Computed values

diamond (carbon), point defect F(C), charge state q = 0, spin S = 1/2; DFT-HSE06 (remark: its small supercell probably lowers the symmetry; from a small supercell, whose images affect the defect strongly); separation between fluorine and its 4th closest neighboring carbon atom 1.99 Å; F–C stretching force constant for the 4th nearest C atom 6.6 eV/Å²